Simulation summary

compound & system & functional & remark & result \\
\hline
Mo native oxide, modeled as a-MoO$_3$ with 4.1 OH/nm² & full inhibitor layer of bis(dimethylamino)dimethylsilane (bound by SiMe2(NMe2)2 + H* → SiC4H12N* + C2H7N), grafting density 2.0 molecules/nm², 1.46 nm² simulation cell & r2SCAN+rVV10 & one patch of a glass that a learned potential made; this layer may not form & mean d_Si-O at the adsorbate-surface interface 1.69 angstrom; mean charge of a molecule's largest adsorbed fragment from Bader analysis 0.94 e; dipole moment change per cell with respect to the uninhibited surface (positive end outward = positive) 1.09 e Å \\
H-terminated Ru(0001) with one H atom in every fcc hollow & methoxo(methyl)bis(methylcyclopentadienyl)hafnium adsorbed, slab cell with a surface area of 1.01 nm² & rev-vdW-DF2//r2SCAN+rVV10 & not checked against measurements; crowded by its periodic images & E$_{ads}$ of the molecule (negative = bound) -0.75 eV \\